1. tetragonal Ag2Cu (I4/mmm, tetragonal): r2SCAN meta-GGA colour CIELAB (L*) 93, colour CIELAB (a*) 2, colour CIELAB (b*) 10, colour CIELAB (C*) 10
2. Ca2HfMoO6 (P21/c): r²SCAN+U mean spins with what they induce (Mo) 2 μB
3. monoclinic Cu3Ni2Pt2 (C2/m, monoclinic): r2SCAN meta-GGA nearest neighbours (Ni–Ni) 2.55 Å, nearest neighbours (Cu–Cu) 2.58 Å, nearest neighbours (Pt–Cu) 2.58 Å
4. Sr2Y2Sn2O (I4/mmm): r2SCAN meta-GGA states at the Fermi level per eV per atom of its element (Sr 4d) 0.015, states at the Fermi level per eV per atom of its element (Y 4d) 0.090, states at the Fermi level per eV per atom of its element (Sn 5s) 0.003, states at the Fermi level per eV per atom of its element (Sn 5p) 0.092, states at the Fermi level per eV per atom of its element (O 2p) 0.008
5. rhombohedral LiS2Sb (R-3, rhombohedral): r2SCAN meta-GGA volume 22.2 Å³/atom
6. monoclinic BrIK (C2/m, monoclinic): r²SCAN+rVV10 energy of formation -1.30 eV/atom
7. trigonal BiI6KSn (P312, trigonal): r²SCAN+rVV10 quadrupole coupling size (I) 522 MHz, highest NQR line (I) 143 MHz
8. orthorhombic Pu2S6U (Immm, orthorhombic): r2SCAN meta-GGA calculated band gap with spin-orbit coupling 0.00 eV